First-principles data

rev-vdW-DF2 gives a neutral Si vacancy (site 4 of 4) in Zr3NbSi4C8 [Pm] (32-atom cell, from the pure elements) (remark: doubtful: it includes the strain energy of another functional's geometry) a defect formation energy of 3.69 eV.
MACE-MPA-0+D3(BJ) (machine-learned potential) predicts that the neutral point defect V_O (1-fold site) in C2BiO3 [C2/m] (relative to the pure elements, supercell of 36 atoms) has a defect formation energy of 3.82 eV.
PET-OMat-S (machine-learned potential) gives the neutral point defect V_Ni (site 3 of 4) in Ni9InSn2 [P4/mmm] (relative to the pure elements, supercell of 48 atoms) a defect formation energy of 0.98 eV.
SOGGA gives the neutral point defect V_Au (site 2 of 3) in Y4Au3Zn [Pmm2] (relative to the pure elements, supercell of 32 atoms) (remark: doubtful: it includes the strain energy of another functional's geometry) a defect formation energy of 2.28 eV.
r²SCAN gives a neutral B vacancy (site 2 of 2) in NpB6 [P4/mmm] (28-atom cell, B-rich) (remark: doubtful: it includes the strain energy of another functional's geometry) a defect formation energy of 2.61 eV.
HSE gives the neutral point defect V_O (site 2 of 4) in Cu2ZnO4 [R3m] (relative to the pure elements, supercell of 28 atoms) (remark: doubtful: it includes the strain energy of another functional's geometry) a defect formation energy of -1.74 eV.
SevenNet-0 (machine-learned potential) gives the neutral point defect V_Ga (next to 2 As and 2 P) in ordered Ga0.5Al0.5P0.25As0.75 [Pmm2] (relative to the pure elements, supercell of 32 atoms) a defect formation energy of 2.51 eV.
r²SCAN gives the neutral point defect V_S (site 3 of 3) in La3CoGaS7 [P6_3] (relative to the pure elements, supercell of 24 atoms) a defect formation energy of 3.04 eV.
vdW-DF2 gives the neutral point defect B_i in pašavaite (Pd3Pb2Te2) (relative to the pure elements, supercell of 28 atoms) (remark: doubtful: it includes the strain energy of another functional's geometry) a defect formation energy of 2.36 eV.
GGA-PBEsol gives the neutral point defect Sc_Nb in Ba3ScNb2O9 [P-3m1] (relative to the pure elements, supercell of 45 atoms) a defect formation energy of -2.38 eV.
HSE gives the neutral point defect Ag_Rb in RbKAgP [Amm2] (relative to the pure elements, supercell of 32 atoms) (remark: doubtful: it includes the strain energy of another functional's geometry) a defect formation energy of 1.11 eV.
MACE-MPA-0+D3(BJ) (machine-learned potential) gives the neutral point defect Ti_Nb (6-fold site) in ZnTiNb2O8 [P2] (relative to the pure elements, supercell of 24 atoms) a defect formation energy of 0.22 eV.
r²SCAN predicts that the neutral point defect H_i in Na2MnSnO4 [P2/m] (relative to the pure elements, supercell of 32 atoms) has a defect formation energy of 1.84 eV.
PET-MAD-S 1.6 (machine-learned potential) predicts that the neutral point defect B_i in La2RhGe [Amm2] (relative to the pure elements, supercell of 24 atoms) has a defect formation energy of -0.11 eV.
MS0 gives the neutral point defect V_S in SnGe2STe2 [P3m1] (relative to the pure elements, supercell of 24 atoms) (remark: doubtful: it includes the strain energy of another functional's geometry) a defect formation energy of 2.37 eV.
r²SCAN+D4+SOC gives the neutral point defect V_S (site 2 of 2) in ordered CdS0.6Se0.4 [Immm] (relative to the pure elements, supercell of 30 atoms) (remark: doubtful: it includes the strain energy of another functional's geometry) a defect formation energy of 2.96 eV.
rMS-RPBEl predicts that the neutral point defect Ba_Al in BaMnAl3 [Pm-3m] (relative to the pure elements, supercell of 40 atoms) (remark: doubtful: it includes the strain energy of another functional's geometry) has a defect formation energy of 2.61 eV.
r²SCAN gives the neutral point defect H_i in Ba2ScSnO6 [Fm-3m] (relative to the pure elements, supercell of 30 atoms) a defect formation energy of -1.85 eV.
GGA-PBEsol predicts that a neutral Ag vacancy (next to 10 Ag and 2 Al) in Ag7Al [C2/m] (32-atom cell, Ag-rich) has a defect formation energy of 0.94 eV.
HSE gives the neutral point defect V_In (site 1 of 2) in Ag12CuIn3 [P4/mmm] (relative to the pure elements, supercell of 32 atoms) (remark: doubtful: it includes the strain energy of another functional's geometry) a defect formation energy of 0.75 eV.
r²SCAN predicts that the neutral point defect V_Al (site 2 of 4) in ScAl2N3 [P3m1] (relative to the pure elements, supercell of 48 atoms) has a defect formation energy of 8.64 eV.
r²SCAN+rVV10 gives the neutral point defect V_Ni (site 1 of 4) in Sc3Ni7P4 [C2/m] (relative to the pure elements, supercell of 28 atoms) a defect formation energy of 1.46 eV.
r²SCAN predicts that the neutral point defect V_Sr (site 4 of 5) in Sr14CaMg [P4/mmm] (relative to the pure elements, supercell of 32 atoms) has a defect formation energy of 1.20 eV.
PBEsol+D3(BJ) gives the neutral point defect Li_i in Na2CaZn2O4 [C2/m] (relative to the pure elements, supercell of 27 atoms) (remark: doubtful: it includes the strain energy of another functional's geometry) a defect formation energy of 0.02 eV.
optPBE-vdW predicts that a neutral N interstitial in Sc2InAl3N6 [P-3m1] (48-atom cell, from the pure elements) (remark: doubtful: it includes the strain energy of another functional's geometry) has a defect formation energy of 4.34 eV.
PET-OMAD-S (machine-learned potential) gives the neutral point defect V_Cu in BaPtCu [P-6m2] (relative to the pure elements, supercell of 24 atoms) a defect formation energy of 0.57 eV.
rev-vdW-DF2 predicts that the neutral point defect V_Ca in Ca2Pt4ZnSn3 [P-4m2] (relative to the pure elements, supercell of 30 atoms) (remark: doubtful: it includes the strain energy of another functional's geometry) has a defect formation energy of 3.00 eV.
r²SCAN+D3(BJ)-ATM predicts that the neutral point defect V_O (5-fold site) in Sr2HfPtO6 [C2/m] (relative to the pure elements, supercell of 30 atoms) (remark: doubtful: it includes the strain energy of another functional's geometry) has a defect formation energy of 3.20 eV.
vdW-DF-C09 predicts that the neutral point defect Cu_S in CaCu3S3 [R-3] (relative to the pure elements, supercell of 28 atoms) (remark: doubtful: it includes the strain energy of another functional's geometry) has a defect formation energy of 3.27 eV.
GGA-PBEsol gives the neutral point defect V_K (6-fold site) in K3Mn2O8 [R-3m] (relative to the pure elements, supercell of 26 atoms) a defect formation energy of 3.65 eV.
optB88-vdW gives the neutral point defect Pd_Sb (4-fold site) in Ba2MgPd4Sb3 [P-4m2] (relative to the pure elements, supercell of 30 atoms) (remark: doubtful: it includes the strain energy of another functional's geometry) a defect formation energy of 1.41 eV.
r²SCAN+D3(BJ) gives the neutral point defect V_C (4-fold site) in ZrSiC2 [P3m1] (relative to the pure elements, supercell of 36 atoms) a defect formation energy of 0.99 eV.